Calculated properties

Crystal, Space group, System, Method, Remark, Result
La2TaNbO8, P2, +0.5% uniaxial strain along [001], MACE-MPA-0+D3(BJ) (machine-learned potential), -, average volume per atom 13.8 Å3/atom
Ga₄PSb₃, Pmm2, -, PBEsol, -, average volume per atom 26.2 Å3/atom
WTiO₅, Amm2, +0.75% (100) biaxial strain, LDA, -, computed electronic band gap 0.00 eV
Ru (ruthenium), -, -1.6% (101̄0) biaxial strain, GFN1-xTB (tight binding), without LO-TO splitting, top zone-centre optical mode 236 cm⁻¹
AsSb3SeTe5, Cm, -, rVV10, doubtful: it includes the strain energy of another functional's geometry, E_form 0.00 eV per atom
Ge₃Sn, P4̄m2, uniaxial strain ∥ [110]: -2.4%, TPSS, -, average volume per atom 26.4 Å3/atom
omega-phase titanium, -, at a pressure of 2 GPa, PBEsol, "doubtful: the average over energy may be far from the value at the Fermi level itself, and can even change the other way", DOS near E_F (about ±0.2 eV) 0.962 states/eV per atom
TiSiO₄ (titanium orthosilicate), Pmma, -, SevenNet-l3i5 (machine-learned potential), -, bulk modulus K 108 GPa
Nb₅TaAsP₅, Cm, -, PET-MAD-S 1.6 (machine-learned potential), -, Voigt–Reuss–Hill shear modulus 98.37 GPa; VRH Young's modulus 246.9 GPa; ν (Hill average) 0.255; polycrystalline P-wave velocity 6.324 km/s; polycrystalline shear wave velocity 3.627 km/s; θ_D from elastic constants 474.1 K
RuCoNi3Al5, Amm2, +1.5% uniaxial strain along [010], PBE, -, magnetization M 0.08 μB per atom
Mo2S3Se, C2/m, -, GFN1-xTB (tight binding), -, harmonic mean of the directional hole effective masses 1.307 mₑ
GaAlPAs, Pmc2₁, at a pressure of 1.5 GPa, PBEsol, -, lattice parameter a 3.898 Å; b-axis lattice constant 6.747 Å; c 6.420 Å; D_calc 3.985 g cm⁻³; average nearest-neighbor distance ⟨d_NN⟩ 2.372 Å; min. As–1NN distance 2.424 Å